With r²SCAN, we obtain for CaHgSiO₄·H₂O (space group Cc) an electron density of states mass of 0.76 m_e, an effective density of conduction states at 300 K of 1.6e+19 per cm³, a distance to the next conduction band of 2.13 eV, a hole mass of 6.2 m_e, a hole density of states mass of 8.1 m_e and an effective density of valence states at 300 K of 5.8e+20 per cm³.
Calculations on Mg₆Pd₇Al₁₆ (space group Fm3̄m) with r²SCAN yield a colour CIELAB (L*) of 83, a colour CIELAB (a*) of 2, a colour CIELAB (b*) of 4 and a colour CIELAB (C*) of 4.
Calculations on Cd₂ZnCl₆ (space group C2/c) with r²SCAN+rVV10 yield an electrons per atom (filled shells, Cd 4d) of 10, a band centre from the valence band top (filled shells, Cd 4d) of -6.53 eV, an electrons per atom (filled shells, Zn 3d) of 10, a band centre from the valence band top (filled shells, Zn 3d) of -5.19 eV, an electrons per atom (filled shells, Cl 3p) of 5.7 and a band centre from the valence band top (filled shells, Cl 3p) of -1.46 eV.
With r²SCAN+rVV10, we obtain for InSnSb (space group R3m) a volume of 29.1 Å³ per atom.
Calculations on Ca2Mg3Zn4 (space group Cmce) with r²SCAN yield a mean Bader basin volume (Ca) of 15.8 Å³, a mean Bader basin volume (Mg) of 9.7 Å³ and a mean Bader basin volume (Zn) of 33.5 Å³.
With r²SCAN, we obtain for La₂MgCoSn (space group P4/mmm) a net magnetic moment of 0.00 μB per atom.
With r²SCAN+rVV10, we obtain for CaLa₄Bi₅ (space group Immm) a nearest neighbours (La–Bi) of 3.27 Å and a nearest neighbours (Ca–Bi) of 3.30 Å.
Calculations on LiPdGaF₆ (space group P3̄1c) with r²SCAN yield an electrons per atom (filled shells, Pd 4d) of 8.3, a band centre from the valence band top (filled shells, Pd 4d) of -1.16 eV, an electrons per atom (filled shells, Ga 4s) of 0.4, a band centre from the valence band top (filled shells, Ga 4s) of -6.72 eV, an electrons per atom (filled shells, Ga 4p) of 0.5 and a band centre from the valence band top (filled shells, Ga 4p) of -4.76 eV.
Calculations on Cm₃AsSe₂ (space group Immm) with r²SCAN+rVV10 yield a formation energy with spin-orbit coupling of -1.844 eV/atom and a states at Fermi level with spin-orbit coupling of 0.48 per eV per atom.
Calculations on Cs₂Hg₂UBr₆ (space group C2/m) with r²SCAN+rVV10 yield a field gradient Vzz (Cs) of -2.74 ×10²¹ V/m², a field gradient's asymmetry (Cs) of 0.69, a quadrupole coupling size (Cs) of 0.227 MHz and a highest NQR line (Cs) of 0.046 MHz.
With r²SCAN, we obtain for Pt3Ag3Au (space group P63/m) a formation energy of -0.01 eV per atom.
With r²SCAN+rVV10, we obtain for Sr8As5Cl (space group I-4) a mean electron effective mass of 0.33 electron masses.